Relaxed structures from a DFT study of N on O's site near the interface of Al2O3 on Al0.25Ga0.75N(0001)

They can include metastable forms and reference structures, such as a clean host or a free molecule. Learned potentials proposed many of the starting structures, and made any amorphous part.

A periodic cell (Al71Ga56H4N76O78, charge +1), relaxed in r2SCAN:
285
Lattice="11.4785 0 0 -0.4415 11.47 0 -0.3357 -0.4538 23.5157" pbc="T T T"
N 3.477 0.872 0.015
N 5.554 3.169 0.029
N 2.507 3.994 0.122
N 10.927 4.785 0.139
N 7.812 5.481 0.063
N 0.786 10.072 0.06
N 0.339 1.672 0.196
N 8.704 2.391 0.155
N 4.684 6.278 0.2
N 6.897 8.582 0.18
N 6.52 0.154 0.313
N 1.714 7.07 0.285
N 10.014 7.833 0.333
N 3.93 9.317 0.257
N 9.093 10.908 0.324
Al 5.159 1.446 0.729
Ga 2.166 2.168 0.723
Ga 7.328 3.706 0.695
Ga 10.458 2.99 0.762
Ga 4.3 4.453 0.773
Ga 1.203 5.246 0.821
Ga 9.543 5.991 0.822
Ga 6.513 6.756 0.782
Ga 2.549 10.612 0.765
Ga 10.938 11.326 0.801
Al 8.268 0.709 0.882
Al 3.465 7.564 0.853
Ga 0.333 8.338 0.857
Ga 8.642 9.084 0.905
Al 5.648 9.828 0.862
N 5.162 1.387 2.671
N 2.144 2.162 2.698
N 10.505 2.96 2.71
N 7.385 3.719 2.687
N 4.305 4.482 2.728
N 6.509 6.79 2.735
N 3.386 7.55 2.738
N 5.65 9.885 2.747
N 2.541 10.661 2.723
N 10.939 11.363 2.744
N 8.23 0.676 2.758
N 1.228 5.296 2.767
N 9.597 6.005 2.769
N 0.382 8.297 2.796
N 8.711 9.083 2.818
Al 6.494 0.177 3.339
Al 3.435 0.926 3.335
Ga 5.628 3.187 3.324
Ga 2.539 3.967 3.348
Ga 3.86 9.356 3.349
Ga 0.358 1.689 3.353
Ga 8.724 2.468 3.355
Ga 10.938 4.738 3.384
Ga 7.818 5.495 3.362
Ga 4.742 6.276 3.358
Al 1.672 7.038 3.381
Ga 10.057 7.8 3.385
Ga 6.94 8.571 3.407
Ga 0.798 10.107 3.396
Ga 9.154 10.885 3.39
N 6.522 0.174 5.238
N 3.408 0.894 5.253
N 0.317 1.719 5.313
N 8.785 2.473 5.313
N 5.649 3.212 5.282
N 2.547 3.973 5.301
N 10.929 4.701 5.344
N 7.812 5.54 5.314
N 4.798 6.309 5.317
N 1.667 7.03 5.279
N 10.037 7.834 5.336
N 3.841 9.38 5.299
N 0.828 10.121 5.342
N 9.174 10.835 5.342
N 6.991 8.555 5.358
Ga 8.288 0.677 5.918
Ga 5.182 1.427 5.897
Ga 2.104 2.189 5.943
Al 10.507 2.954 5.945
Ga 7.421 3.731 5.92
Ga 4.323 4.502 5.895
Ga 9.607 6.022 5.918
Al 6.535 6.801 5.913
Ga 3.431 7.575 5.918
Ga 0.35 8.322 5.937
Al 8.738 9.083 5.928
Ga 5.636 9.863 5.908
Al 2.556 10.628 5.917
Ga -0.087 -0.085 5.953
Ga 1.224 5.25 5.951
N 5.183 1.449 7.849
N 4.286 4.493 7.841
N 6.553 6.805 7.804
N 8.768 9.099 7.826
N 2.586 10.608 7.817
N -0.042 -0.047 7.913
N 8.301 0.706 7.876
N 2.079 2.232 7.929
N 10.51 2.903 7.859
N 7.461 3.704 7.877
N 1.263 5.222 7.932
N 9.632 6.013 7.861
N 3.446 7.619 7.876
N 0.365 8.313 7.891
N 5.6 9.872 7.857
Ga 5.654 3.238 8.437
Ga 4.779 6.298 8.412
Ga 6.978 8.619 8.435
Ga 6.522 0.188 8.488
Ga 3.422 0.921 8.494
Al 0.348 1.693 8.527
Al 8.762 2.443 8.463
Al 2.588 3.977 8.483
Ga 10.917 4.719 8.5
Ga 7.864 5.526 8.479
Ga 1.693 7.045 8.509
Ga 10.07 7.792 8.5
Al 3.873 9.379 8.462
Ga 0.826 10.101 8.518
Ga 9.209 10.889 8.489
N 4.801 6.279 10.335
N 6.49 0.198 10.446
N 8.793 2.454 10.352
N 5.65 3.278 10.381
N 2.674 3.997 10.415
N 7.854 5.548 10.442
N 6.962 8.703 10.374
N 3.88 9.418 10.36
N 9.242 10.896 10.438
N 3.416 0.893 10.471
N 0.338 1.697 10.485
N 10.882 4.694 10.472
N 1.714 7.017 10.501
N 10.083 7.763 10.451
N 0.88 10.064 10.483
Ga 7.452 3.724 10.928
Ga 1.228 5.19 10.911
Ga 5.179 1.512 11.006
Ga 2.133 2.22 11.014
Al 10.471 2.925 11.03
Al 4.425 4.562 10.979
Ga 6.536 6.874 10.956
Ga 3.525 7.603 10.95
Ga 8.775 9.119 10.98
Al 5.619 9.912 10.984
Ga 8.297 0.675 11.079
Ga 0.364 8.283 11.105
Al 2.585 10.605 11.099
Ga -0.031 -0.163 11.152
Ga 9.579 6.021 11.203
H 8.269 0.638 12.613
O 4.802 4.753 12.747
O 6.66 7.342 12.728
O 3.943 7.5 12.747
O 5.371 9.919 12.73
O 4.869 2.03 12.837
O 7.454 3.467 12.789
O 0.977 4.969 12.767
O 9.114 9.001 12.808
O 10.457 2.934 12.858
O 2.629 10.801 12.897
O 1.995 2.393 12.97
O 0.286 7.967 12.998
O -0.201 10.804 12.971
O 9.148 6.161 13.102
Al 0.606 3.39 13.58
Al 5.798 3.415 13.63
Al 8.194 7.707 13.558
Al 0.933 6.47 13.716
Al 5.365 8.317 13.692
Al 8.852 2.965 13.84
Al 4.092 6.056 13.75
Al 4.204 10.74 13.835
Al 10.625 9.295 13.89
Al 3.46 2.125 13.951
Al 1.196 11.179 14.172
O 8.765 1.353 14.626
O 2.508 6.153 14.551
O 5.599 0.424 14.805
O 6.943 8.594 14.755
O 4.261 3.478 14.859
Al 9.349 5.89 14.937
O 5.157 6.778 14.896
O 4.229 9.303 14.862
O 3.161 0.678 14.977
N -0.158 5.941 15.049
O 0.497 0.806 15.075
O 6.88 2.978 15.089
O 9.42 4.06 15.118
O 9.374 7.74 15.091
O 0.747 9.676 15.103
O 9.512 10.24 15.078
Al 10.21 0.474 15.241
O 0.721 3.327 15.331
Al 7.117 1.087 15.427
O 7.517 5.812 15.595
Al 8.058 9.528 15.808
Al 6.502 7.263 16.022
Al 11.023 4.48 16.177
Al 7.395 4.169 16.329
Al 2.304 6.31 16.294
Al 4.545 0.749 16.355
O 0.549 6.064 16.428
O 7.321 11.022 16.376
Al 3.964 9.003 16.546
Al 0.563 1.901 16.575
Al 4.292 3.85 16.603
O 2.416 8.046 16.687
O 10.327 1.257 16.793
Al 0.933 9.141 16.76
O 6.18 1.349 17.017
O 9.649 5.766 16.968
O 3.797 2.246 17.142
Al 9.523 7.533 17.051
O 7.876 8.232 17.06
O 3.142 5.093 17.235
O 5.236 7.908 17.203
O 5.853 4.404 17.292
O 10.773 8.771 17.334
O 3.936 10.649 17.28
O -0.233 3.386 17.555
O 8.486 3.677 17.671
Al 7.169 0.259 17.908
O 1.506 1.313 18.011
Al 9.593 2.34 17.969
O 1.542 9.801 18.338
Al 9.024 5.227 18.619
O 8.471 1.089 18.656
Al 3.23 2.212 18.825
Al 5.024 7.564 18.927
O 9.668 7.216 18.975
Al 10.252 9.206 19.045
Al 1.509 -0.102 19.117
Al 5.814 4.536 19.139
O 5.887 10.68 19.056
O 2.06 3.585 19.199
Al 2.847 5.22 19.227
O 1.577 6.551 19.201
O 3.701 8.717 19.223
O 8.659 10.033 19.22
Al 4.072 10.556 19.207
O -0.647 10.92 19.21
O 4.561 5.905 19.271
Al 0.233 3.376 19.352
O 3.383 0.504 19.474
O 10.532 2.057 19.498
O 4.734 3.158 19.548
O 10.608 4.869 19.482
Al 1.916 8.359 19.502
Al 9.822 0.376 19.587
O 7.48 5.104 19.584
Al -0.246 6.594 19.743
Al 7.086 9.565 19.698
O 6.457 7.977 19.787
O 0.124 8.436 19.984
O 1.58 -0.382 21.024
O 6.691 2.003 21.215
O 0.506 3.538 21.22
O 2.966 5.064 21.157
O 3.969 10.504 21.183
O 9.26 0.516 21.303
O 2.046 8.531 21.332
O 3.353 2.192 21.43
Al 5.185 2.823 21.44
O 5.736 4.674 21.38
O 8.909 3.764 21.474
Al 7.55 5.03 21.541
O 10.789 6.277 21.486
O 7.2 9.651 21.474
Al 3.165 0.356 21.557
O 7.982 6.822 21.604
O 4.792 7.539 21.583
O 9.985 9.179 21.605
Al 0.469 9.486 21.638
Al 8.307 2.029 21.778
Al 2.199 3.555 21.76
Al 10.56 4.456 21.763
Al 6.59 7.974 21.751
Al 4.409 5.806 21.853
Al 3.651 8.904 21.912
Al 9.584 7.45 22.026
Al 8.707 10.376 22.023
H -0.007 1.198 22.69
H 6.213 -0.321 22.803
H 1.348 6.635 22.78

A periodic cell (Al71Ga56H4N76O78, charge +1), relaxed in r2SCAN:
285
Lattice="11.4785 0 0 -0.4415 11.47 0 -0.3357 -0.4538 23.5157" pbc="T T T"
N 3.497 0.887 0.023
N 5.582 3.182 0.031
N 2.525 4.005 0.116
N 7.842 5.495 0.064
N 0.807 10.091 0.059
N 0.359 1.686 0.2
N 8.725 2.404 0.153
N 10.951 4.794 0.164
N 4.716 6.294 0.198
N 6.925 8.599 0.188
N 6.539 0.167 0.317
N 1.737 7.081 0.279
N 10.044 7.845 0.317
N 3.953 9.33 0.263
N 9.122 10.929 0.324
Al 5.177 1.46 0.734
Ga 2.185 2.182 0.726
Ga 7.349 3.72 0.7
Ga 10.475 2.996 0.775
Ga 4.32 4.467 0.765
Ga 1.233 5.258 0.828
Ga 9.564 6.011 0.828
Ga 6.538 6.771 0.787
Ga 2.57 10.625 0.768
Ga 10.963 11.341 0.81
Al 8.285 0.721 0.883
Al 3.488 7.576 0.852
Ga 0.357 8.354 0.854
Ga 8.671 9.099 0.899
Al 5.669 9.841 0.87
N 5.168 1.397 2.673
N 2.15 2.171 2.698
N 10.508 2.968 2.717
N 7.392 3.729 2.69
N 4.311 4.492 2.721
N 6.517 6.801 2.738
N 3.393 7.56 2.735
N 2.549 10.669 2.724
N 10.946 11.373 2.75
N 8.234 0.686 2.759
N 1.237 5.305 2.769
N 9.601 6.018 2.771
N 0.388 8.307 2.792
N 8.719 9.093 2.813
N 5.657 9.895 2.752
Al 6.497 0.186 3.344
Al 3.439 0.934 3.339
Ga 5.631 3.196 3.325
Ga 2.547 3.975 3.348
Ga 0.365 1.699 3.358
Ga 8.726 2.475 3.362
Ga 10.942 4.748 3.383
Ga 7.822 5.505 3.367
Ga 4.746 6.284 3.358
Al 1.678 7.048 3.38
Ga 10.062 7.811 3.386
Ga 6.946 8.583 3.41
Ga 3.866 9.365 3.353
Ga 0.805 10.116 3.396
Ga 9.157 10.895 3.392
N 6.511 0.178 5.242
N 3.4 0.896 5.254
N 0.309 1.725 5.313
N 8.771 2.477 5.319
N 5.635 3.215 5.282
N 2.54 3.976 5.296
N 10.916 4.707 5.338
N 7.799 5.547 5.318
N 4.786 6.314 5.315
N 1.656 7.036 5.275
N 10.022 7.84 5.334
N 3.832 9.386 5.303
N 0.821 10.128 5.339
N 9.16 10.841 5.342
N 6.977 8.565 5.362
Ga 11.38 -0.081 5.946
Ga 8.271 0.679 5.927
Ga 5.169 1.429 5.906
Ga 2.097 2.193 5.946
Al 10.496 2.959 5.943
Ga 7.402 3.735 5.921
Ga 4.312 4.506 5.898
Ga 1.213 5.25 5.941
Ga 9.596 6.025 5.92
Al 6.519 6.809 5.915
Ga 3.419 7.581 5.917
Ga 0.337 8.329 5.928
Al 8.723 9.09 5.929
Ga 5.621 9.872 5.923
Al 2.546 10.634 5.925
N 4.263 4.497 7.842
N 6.52 6.815 7.806
N 8.738 9.105 7.826
N 2.563 10.607 7.827
N -0.071 -0.051 7.898
N 8.266 0.706 7.888
N 5.155 1.445 7.855
N 2.062 2.232 7.923
N 10.489 2.905 7.851
N 7.423 3.704 7.875
N 1.236 5.215 7.911
N 9.605 6.009 7.866
N 3.412 7.619 7.873
N 0.33 8.319 7.874
N 5.567 9.88 7.878
Al 8.737 2.451 8.449
Ga 4.743 6.301 8.412
Ga 6.949 8.629 8.44
Ga 6.484 0.198 8.527
Ga 3.398 0.923 8.517
Al 0.331 1.685 8.514
Ga 5.616 3.228 8.45
Al 2.561 3.979 8.488
Ga 10.9 4.715 8.499
Ga 7.825 5.524 8.466
Ga 1.646 7.038 8.48
Ga 10.041 7.796 8.486
Al 3.839 9.37 8.477
Ga 0.796 10.103 8.511
Ga 9.185 10.895 8.488
N 8.766 2.47 10.327
N 4.748 6.291 10.342
N 0.312 1.669 10.438
N 5.592 3.263 10.388
N 2.64 4.008 10.405
N 7.789 5.545 10.427
N 1.625 7.008 10.442
N 10.036 7.765 10.439
N 6.926 8.716 10.381
N 3.83 9.38 10.392
N 9.202 10.901 10.44
N 6.436 0.211 10.506
N 3.373 0.882 10.485
N 10.857 4.685 10.484
N 0.834 10.061 10.471
Ga 7.395 3.71 10.909
Ga 1.194 5.181 10.941
Ga 6.479 6.883 10.936
Ga 3.424 7.552 10.928
Ga 8.266 0.698 11.048
Ga 2.087 2.227 11.038
Al 10.47 2.896 11
Al 4.387 4.566 10.996
Ga 8.744 9.128 10.971
Al 5.565 9.907 11.013
Ga 5.09 1.533 11.118
Ga 9.532 6.01 11.143
Ga 0.312 8.287 11.079
Al 2.532 10.596 11.103
Ga -0.065 -0.164 11.164
H 8.354 0.771 12.59
O 7.377 3.32 12.747
O 4.891 4.776 12.717
O 6.49 7.43 12.707
O 10.455 2.843 12.795
O 1.089 5.139 12.827
O 3.312 7.128 12.774
O 9.09 8.972 12.807
O 5.247 9.917 12.757
O 1.859 2.492 12.877
O 2.549 10.752 12.897
O 4.674 2.057 12.952
O 8.936 6.162 12.988
O 0.366 7.965 12.995
O -0.262 10.731 12.972
Al 1.614 6.758 13.39
Al 8.097 7.706 13.464
Al 8.839 2.728 13.617
Al 5.731 3.361 13.629
Al 0.542 3.579 13.714
Al 5.381 8.423 13.813
Al 4.09 5.83 13.932
Al 10.623 9.17 13.93
Al 4.094 10.877 13.88
Al 1.156 11.117 14.125
Al 3.048 2.387 14.228
O 8.76 1.269 14.649
Al 9.29 5.789 14.725
O 5.656 0.407 14.841
N 10.729 4.553 14.804
O 2.501 6.076 14.789
O 7.017 8.598 14.752
O 4.241 3.817 14.861
O 9.287 3.939 14.882
O 5.15 6.869 14.858
O 4.209 9.363 14.884
O 3.216 0.667 14.958
O 0.513 0.77 15.035
O 9.691 7.569 14.995
O 6.823 2.966 15.108
O 0.77 9.63 15.102
O 9.518 10.182 15.119
O 1.58 3.067 15.23
Al 10.253 0.434 15.252
Al 7.13 1.105 15.467
O 7.517 5.787 15.503
Al 8.048 9.578 15.863
Al 6.556 7.245 16.017
Al 4.592 0.779 16.35
Al 7.369 4.162 16.32
O 7.317 11.028 16.45
Al 0.745 1.945 16.485
Al 2.267 6.382 16.482
Al 4.296 3.961 16.643
Al -0.329 4.906 16.576
Al 4.027 9.054 16.586
O 10.431 1.339 16.734
O 0.582 6.339 16.738
O 2.511 8.123 16.754
Al 0.983 9.139 16.773
O 9.6 5.761 16.908
Al 9.69 7.534 16.921
O 8.003 8.165 16.952
O 6.213 1.391 17.057
O 3.86 2.311 17.091
O 5.325 7.943 17.207
O 5.884 4.488 17.314
O 10.796 8.864 17.324
O 4.006 10.696 17.313
O 0.008 3.431 17.44
O 3.181 5.16 17.367
O 8.542 3.703 17.611
Al 9.649 2.367 17.9
Al 7.19 0.312 17.961
O 1.604 1.322 17.983
O 1.586 9.828 18.358
O 8.539 1.131 18.628
Al 9.045 5.302 18.613
Al 3.272 2.225 18.783
O 9.729 7.205 18.914
Al 5.082 7.599 18.942
Al 10.28 9.231 19.023
Al 1.553 -0.075 19.111
O 5.928 10.74 19.118
O 2.131 3.588 19.247
Al 5.856 4.567 19.174
O 3.763 8.755 19.239
O 8.689 10.061 19.209
Al 4.115 10.594 19.236
O -0.608 10.953 19.206
Al 0.313 3.406 19.307
O 10.701 4.902 19.315
Al 2.915 5.241 19.283
O 4.633 5.949 19.337
O 1.672 6.583 19.309
O 10.599 2.111 19.416
O 3.433 0.54 19.488
O 4.773 3.182 19.539
Al 1.967 8.392 19.518
Al 9.88 0.427 19.569
O 7.533 5.118 19.586
Al -0.18 6.61 19.702
Al 7.125 9.62 19.735
O 6.515 8.025 19.793
O 0.151 8.454 19.971
O 1.609 -0.344 21.024
O 6.728 2.022 21.206
O 0.529 3.575 21.2
O 3.024 5.068 21.186
O 4.004 10.535 21.203
O 9.317 0.554 21.287
O 2.077 8.582 21.341
Al 5.217 2.835 21.443
O 5.788 4.685 21.377
O 10.785 6.251 21.433
O 3.401 2.21 21.455
O 8.959 3.78 21.465
O 7.245 9.686 21.501
Al 3.196 0.383 21.566
Al 7.595 5.048 21.552
O 8.011 6.843 21.603
O 4.835 7.572 21.593
O 10.02 9.197 21.601
Al 0.497 9.519 21.633
Al 2.23 3.563 21.748
Al 8.339 2.049 21.78
Al 10.599 4.455 21.811
Al 6.629 8.004 21.764
Al 4.464 5.83 21.852
Al 3.685 8.931 21.922
Al 9.623 7.46 22.007
Al 8.76 10.41 22.023
H 0.011 1.209 22.694
H 6.228 -0.311 22.807
H 1.377 6.642 22.774

A periodic cell (Al71Ga56H4N76O78, charge +1), relaxed in r2SCAN:
285
Lattice="11.4785 0 0 -0.4415 11.47 0 -0.3357 -0.4538 23.5157" pbc="T T T"
N 3.491 0.895 0.017
N 5.579 3.183 0.04
N 2.524 4.009 0.103
N 10.951 4.796 0.144
N 7.844 5.499 0.069
N 0.803 10.096 0.063
N 0.354 1.69 0.198
N 8.723 2.41 0.153
N 4.711 6.297 0.205
N 6.922 8.602 0.187
N 6.536 0.171 0.315
N 1.734 7.086 0.276
N 10.042 7.848 0.317
N 3.949 9.335 0.255
N 9.117 10.935 0.317
Al 5.173 1.463 0.724
Ga 2.182 2.188 0.714
Ga 7.344 3.726 0.689
Ga 10.473 3.004 0.763
Ga 4.317 4.47 0.756
Ga 1.229 5.261 0.811
Ga 9.566 6.013 0.816
Ga 6.538 6.774 0.777
Al 3.485 7.583 0.843
Ga 0.353 8.359 0.848
Ga 2.567 10.63 0.755
Ga 10.957 11.345 0.802
Al 8.282 0.725 0.875
Ga 8.669 9.105 0.888
Al 5.664 9.844 0.858
N 5.168 1.395 2.67
N 2.148 2.172 2.693
N 10.51 2.97 2.712
N 7.394 3.728 2.69
N 4.311 4.491 2.719
N 6.522 6.799 2.735
N 3.394 7.561 2.732
N 5.659 9.894 2.746
N 2.549 10.669 2.719
N 10.945 11.373 2.747
N 8.238 0.685 2.756
N 1.238 5.305 2.761
N 9.608 6.017 2.768
N 0.389 8.307 2.791
N 8.723 9.094 2.81
Al 6.5 0.185 3.336
Al 3.439 0.932 3.33
Ga 5.632 3.193 3.315
Ga 2.545 3.973 3.341
Ga 4.749 6.283 3.346
Ga 3.867 9.366 3.344
Ga 0.364 1.698 3.353
Ga 8.729 2.474 3.357
Ga 10.947 4.748 3.381
Ga 7.827 5.503 3.36
Al 1.68 7.047 3.374
Ga 10.066 7.811 3.381
Ga 6.95 8.582 3.401
Ga 0.806 10.116 3.391
Ga 9.161 10.894 3.388
N 6.52 0.177 5.238
N 3.403 0.893 5.246
N 0.309 1.718 5.31
N 8.779 2.474 5.315
N 5.644 3.211 5.273
N 2.542 3.973 5.291
N 10.924 4.703 5.341
N 7.809 5.54 5.315
N 4.794 6.311 5.304
N 1.662 7.033 5.272
N 10.03 7.835 5.334
N 3.839 9.384 5.295
N 0.822 10.122 5.338
N 9.168 10.836 5.343
N 6.986 8.559 5.354
Ga 8.28 0.679 5.926
Ga 5.171 1.427 5.896
Ga 2.097 2.185 5.942
Al 10.501 2.955 5.949
Ga 7.41 3.73 5.922
Ga 4.318 4.505 5.886
Ga 1.22 5.252 5.949
Ga 9.601 6.023 5.925
Al 6.526 6.805 5.911
Ga 3.427 7.578 5.912
Ga 0.343 8.325 5.935
Al 8.728 9.085 5.93
Ga 5.63 9.868 5.913
Al 2.548 10.629 5.92
Ga 11.385 -0.085 5.955
N 5.163 1.435 7.842
N 4.275 4.485 7.822
N 6.535 6.799 7.8
N 8.753 9.087 7.83
N 2.567 10.593 7.817
N -0.057 -0.066 7.913
N 8.289 0.697 7.886
N 2.061 2.213 7.911
N 10.499 2.896 7.859
N 7.439 3.689 7.875
N 1.251 5.216 7.918
N 9.616 6.001 7.869
N 3.436 7.612 7.861
N 0.347 8.303 7.881
N 5.589 9.871 7.862
Ga 5.626 3.22 8.448
Ga 4.758 6.284 8.418
Ga 6.501 0.191 8.508
Ga 3.402 0.908 8.511
Al 0.336 1.676 8.542
Al 8.753 2.442 8.471
Al 2.577 3.954 8.471
Ga 10.911 4.707 8.513
Ga 7.838 5.511 8.482
Ga 1.682 7.041 8.504
Ga 10.059 7.783 8.511
Ga 6.961 8.608 8.452
Al 3.858 9.367 8.47
Ga 0.811 10.082 8.535
Ga 9.197 10.875 8.498
N 4.766 6.263 10.334
N 8.783 2.452 10.359
N 5.599 3.252 10.376
N 2.661 3.961 10.363
N 7.808 5.521 10.433
N 6.932 8.69 10.384
N 3.858 9.401 10.359
N 9.222 10.86 10.448
N 6.468 0.207 10.468
N 3.374 0.862 10.462
N 0.303 1.657 10.473
N 10.882 4.68 10.482
N 1.698 7.017 10.466
N 10.063 7.743 10.455
N 0.85 10.018 10.493
Ga 7.391 3.695 10.935
Ga 1.252 5.181 10.885
Ga 8.278 0.675 11.049
Al 4.375 4.542 10.994
Ga 6.492 6.856 10.977
Ga 3.493 7.593 10.975
Ga 8.74 9.091 11.015
Al 5.586 9.914 11.006
Ga 5.1 1.508 11.094
Ga 2.1 2.203 11.061
Al 10.479 2.907 11.068
Al 2.551 10.583 11.111
Ga -0.051 -0.197 11.187
Ga 9.545 5.992 11.18
Ga 0.342 8.235 11.161
H 8.389 0.609 12.596
O 4.748 4.753 12.742
O 1.24 4.983 12.698
O 6.58 7.349 12.738
O 5.302 9.966 12.735
O 7.314 3.3 12.754
O 3.882 7.488 12.772
O 9.059 8.927 12.828
O 4.685 1.961 12.881
O 1.831 2.391 12.894
O 10.417 2.952 12.886
O 2.55 10.733 12.895
O 9.017 6.097 13.017
O 0.216 7.811 13.04
O -0.258 10.669 12.973
Al 5.616 3.309 13.635
Al 8.133 7.63 13.574
Al 8.771 2.85 13.726
Al 0.568 3.586 13.728
Al 5.287 8.356 13.699
Al 4.015 6.033 13.791
Al 0.836 6.31 13.795
Al 4.118 10.862 13.852
Al 10.572 9.141 13.964
Al 1.15 11.063 14.157
Al 2.973 2.304 14.276
O 8.702 1.279 14.598
O 2.432 6.18 14.647
N -0.27 5.096 14.711
O 6.956 8.592 14.749
Al 9.376 5.701 14.79
O 5.603 0.416 14.857
O 4.17 3.583 14.857
O 5.086 6.814 14.929
O 4.234 9.377 14.86
O 3.154 0.61 14.988
O 8.969 3.968 15.032
O 9.626 7.591 14.995
O 0.471 0.702 15.063
O 6.689 2.933 15.103
O 0.723 9.56 15.1
O 9.462 10.193 15.105
Al 10.192 0.443 15.241
O 1.506 3 15.231
Al 7.076 1.119 15.461
O 7.53 5.896 15.529
Al 7.975 9.593 15.831
Al 6.496 7.27 16.006
Al 7.464 4.184 16.183
Al 4.558 0.774 16.36
Al 2.396 6.424 16.392
O 7.296 11.062 16.436
Al 0.69 1.922 16.499
Al -0.206 4.99 16.537
Al 4.058 9.091 16.549
Al 4.333 3.907 16.594
O 10.365 1.397 16.7
O 2.571 8.15 16.736
O 0.721 6.422 16.819
Al 0.976 9.058 16.768
O 9.692 5.784 16.887
Al 9.608 7.564 16.917
O 7.962 8.232 16.98
O 6.178 1.392 17.07
O 3.831 2.289 17.119
O 5.917 4.465 17.24
O 5.32 7.989 17.227
O 3.219 5.149 17.294
O 10.772 8.846 17.321
O 3.995 10.699 17.331
O 0.017 3.483 17.398
O 8.516 3.754 17.646
Al 9.593 2.401 17.895
Al 7.168 0.322 17.957
O 1.556 1.328 18
O 1.566 9.801 18.352
O 8.516 1.14 18.631
Al 9.046 5.302 18.592
Al 3.272 2.232 18.799
O 9.697 7.192 18.919
Al 5.071 7.608 18.942
Al 10.273 9.241 19.008
Al 1.544 -0.087 19.096
Al 5.878 4.564 19.064
O 5.921 10.741 19.12
O 2.136 3.606 19.229
Al 2.926 5.25 19.244
O 8.688 10.072 19.233
Al 4.109 10.591 19.235
O -0.618 10.96 19.194
Al 0.314 3.413 19.267
O 10.696 4.901 19.337
O 4.645 5.941 19.299
O 1.673 6.581 19.33
O 3.754 8.755 19.29
O 10.584 2.131 19.38
O 3.414 0.535 19.489
O 4.795 3.196 19.528
Al 1.956 8.388 19.525
Al 9.873 0.443 19.555
O 7.518 5.136 19.587
Al -0.193 6.612 19.698
Al 7.119 9.62 19.727
O 6.503 8.028 19.806
O 0.131 8.452 19.969
O 1.596 -0.345 21.023
O 6.718 2.013 21.22
O 0.529 3.561 21.184
O 3.03 5.072 21.172
O 3.998 10.545 21.211
O 9.323 0.57 21.284
O 3.403 2.22 21.435
Al 5.219 2.86 21.407
O 5.783 4.687 21.421
O 10.785 6.259 21.438
O 2.055 8.583 21.353
Al 3.188 0.388 21.549
O 8.947 3.783 21.46
Al 7.582 5.055 21.523
O 7.238 9.692 21.501
O 8.006 6.848 21.61
O 4.828 7.567 21.602
O 10.019 9.203 21.616
Al 0.483 9.522 21.629
Al 2.228 3.572 21.725
Al 8.335 2.056 21.773
Al 10.596 4.456 21.772
Al 6.622 8.007 21.754
Al 4.462 5.826 21.853
Al 3.676 8.931 21.902
Al 9.619 7.463 22.002
Al 8.755 10.419 22.008
H 0.005 1.214 22.691
H 6.224 -0.306 22.805
H 1.372 6.653 22.771
